DFT results

crystal	case	method	remark	result
Ga-Zn-O in the amorphous phase (Ga:Zn at. ratio 5:1)	Ga atom (with a share of the trapped electrons; neighbours O at 1.84, 1.84 and 1.87 Å; nearest metal Ga at 2.40 Å; 1.68 Å from the defect) at an O vacancy (charge 0; the missing O was bonded to 2 Ga and 1 Zn; nearest metals Ga at 1.6 Å, Ga at 1.7 Å, Zn at 2.6 Å, Ga at 3.0 Å and Ga at 3.3 Å)	HSE06 ΔSCF on r2SCAN geometries	not checked against measurements; a learned potential made the glass	ΔBE(Ga 2p) relative to the Ga mean in the defect-free film -0.72 eV
amorphous multicomponent oxide with In, Ga and Zn cations in a mole ratio of 1:4:1	metal atom (of those within 4 Å) whose 1s level changes most at an O vacancy (charge +2)	r2SCAN ΔSCF	not checked against measurements; a learned potential made the glass; without the cell's charged background, about 0.2 eV higher per unit of positive charge; most sites include a lasting rearrangement of the glass	site-averaged Ga 2p CLS (21 Ga sites, site BE minus mean Ga BE in the defect-free film) 0.39 eV; minimum Ga 2p core-level shift (CLS) across 21 Ga sites, referenced to the mean Ga binding energy in the defect-free film -0.66 eV; highest gallium 2p binding-energy shift among the 21 sites occupied by gallium, with that element's mean in the defect-free film taken as zero 1.36 eV; mean Ga 2p core-level binding-energy shift over the 16 sites bonded to 4 O (relative to the Ga mean in the defect-free film) 0.40 eV; mean Ga 2p core-level binding-energy shift over the 4 sites bonded to 5 O (relative to the Ga mean in the defect-free film) 0.12 eV; site-averaged Zn 2p CLS (8 Zn sites, site BE minus mean Zn BE in the defect-free film) 0.44 eV
SiO2/GaN(1-100)	Ga atom (bonded to 3 N at 1.85 to 1.88 Å; 2.3 Å from the defect's centre; 1.0 Å into the GaN from the interface) at a Ga dangling bond (backed by three N) with added H (charge +2; 0.3 Å into the amorphous SiO2 from the interface) in a stack	PBEsol ΔSCF on HSE06 geometries	atoms' shifts narrowly missed their lab check; one small model of the interface; the passivant doesn't stay bonded at the defect; a bond of the stack has broken; the defect has rebonded away from its first site; a final state kept from drawing electrons into an empty level	Ga 2p XPS peak shift towards higher binding energy from the mean peak position inside defect-free GaN 1.97 eV; initial-state contribution to the Ga 2p core-level shift relative to the mean line position inside defect-free GaN 1.99 eV; total Ga 2p BE shift minus its initial-state part (ref. mean line inside defect-free GaN) -0.02 eV